r²SCAN predicts that Ca1 P2 Si1 (No. 92) has a minimum Si–P interatomic distance of 2.23 Å and a minimum Ca–P interatomic distance of 2.91 Å. r²SCAN gives CsNa2Cl3·2H2O (No. 15) a minimum O–H interatomic distance of 0.97 Å, a minimum H–Cl interatomic distance of 2.15 Å, a minimum Na–O interatomic distance of 2.35 Å, a minimum Na–Cl interatomic distance of 2.79 Å and a minimum Cs–Cl interatomic distance of 3.42 Å. r²SCAN+rVV10 predicts that γ-SeO2 (Pmc21) has a minimum Se–O interatomic distance of 1.62 Å. r²SCAN gives Ga1 In1 O5 Sn1 (No. 10) a minimum Ga–O interatomic distance of 1.84 Å, a minimum Sn–O interatomic distance of 1.99 Å and a minimum In–O interatomic distance of 2.08 Å. r²SCAN gives Hf5 K4 O12 (No. 164) a minimum Hf–O interatomic distance of 1.95 Å and a minimum K–O interatomic distance of 2.66 Å. r²SCAN predicts that As1 Ba1 Rh2 Sn1 (No. 107) has a minimum Rh–As interatomic distance of 2.41 Å, a minimum Rh–Sn interatomic distance of 2.62 Å and a minimum Ba–As interatomic distance of 3.45 Å. r²SCAN+rVV10 gives Ag2 Cd1 Se3 Si1 Te1 (No. 8) a minimum Si–Se interatomic distance of 2.28 Å, a minimum Si–Te interatomic distance of 2.52 Å, a minimum Ag–Se interatomic distance of 2.61 Å and a minimum Cd–Se interatomic distance of 2.68 Å. r²SCAN+U predicts that F6 Fe1 Sc1 (No. 148) has a minimum Fe–F interatomic distance of 1.94 Å and a minimum Sc–F interatomic distance of 2.02 Å. r²SCAN gives spinel Er2CdS4 a minimum Cd–S interatomic distance of 2.56 Å and a minimum Er–S interatomic distance of 2.71 Å. r²SCAN gives Pd1 Sc1 Zn1 (No. 63) a minimum Zn–Zn interatomic distance of 2.63 Å, a minimum Pd–Zn interatomic distance of 2.65 Å and a minimum Sc–Pd interatomic distance of 2.77 Å. r²SCAN predicts that Mg1 O12 Re2 Sr4 (No. 166) has a minimum Re–O interatomic distance of 1.83 Å, a minimum Mg–O interatomic distance of 2.04 Å and a minimum Sr–O interatomic distance of 2.66 Å. r²SCAN predicts that Cd1 Cl2 Cs2 O6 V2 (No. 8) has a minimum V–O interatomic distance of 1.62 Å, a minimum Cd–O interatomic distance of 2.20 Å, a minimum Cd–Cl interatomic distance of 2.63 Å and a minimum Cs–O interatomic distance of 3.14 Å. r²SCAN+rVV10 predicts that Bi1 Se2 (No. 12) has a minimum Se–Se interatomic distance of 2.36 Å and a minimum Bi–Se interatomic distance of 2.73 Å. r²SCAN+rVV10 gives In1 Sb1 Se3 (No. 36) a minimum Sb–Se interatomic distance of 2.68 Å and a minimum In–Se interatomic distance of 2.71 Å. r²SCAN predicts that O20 Sn3 Ti7 (No. 65) has a minimum Ti–O interatomic distance of 1.95 Å and a minimum Sn–O interatomic distance of 2.05 Å. r²SCAN+U predicts that Ba1 Li2 Mn1 O8 V2 (No. 147) has a minimum V–O interatomic distance of 1.69 Å, a minimum Li–O interatomic distance of 1.96 Å, a minimum Mn–O interatomic distance of 2.17 Å and a minimum Ba–O interatomic distance of 2.86 Å. r²SCAN+rVV10 gives C4H8BNaO4 (No. 15) a minimum H–C interatomic distance of 1.09 Å, a minimum C–O interatomic distance of 1.42 Å, a minimum B–O interatomic distance of 1.46 Å and a minimum Na–O interatomic distance of 2.34 Å. r²SCAN gives Al1 La3 S7 Zn1 (No. 173) a minimum Al–S interatomic distance of 2.23 Å, a minimum Zn–S interatomic distance of 2.24 Å and a minimum La–S interatomic distance of 2.87 Å. r²SCAN predicts that Mg2 P3 Sr2 (No. 12) has a minimum P–P interatomic distance of 2.29 Å, a minimum Mg–P interatomic distance of 2.52 Å and a minimum Sr–P interatomic distance of 3.07 Å. r²SCAN+rVV10 gives CsAgCl2 (P4/nmm) a minimum Ag–Cl interatomic distance of 2.50 Å and a minimum Cs–Cl interatomic distance of 3.40 Å. r²SCAN+U gives TiTaO4 (Cmm2) a minimum Ta–O interatomic distance of 1.93 Å and a minimum Ti–O interatomic distance of 1.97 Å. r²SCAN gives Bi2 Br1 Er1 O4 (No. 123) a minimum Bi–O interatomic distance of 2.23 Å, a minimum Er–O interatomic distance of 2.36 Å and a minimum Bi–Br interatomic distance of 3.48 Å. r²SCAN+rVV10 predicts that Cs2 Pt3 Se4 (No. 69) has a minimum Pt–Se interatomic distance of 2.47 Å and a minimum Cs–Se interatomic distance of 3.75 Å. r²SCAN gives LuU4O4S5 (I4/mmm) a minimum U–O interatomic distance of 2.30 Å, a minimum Lu–S interatomic distance of 2.63 Å and a minimum U–S interatomic distance of 2.91 Å.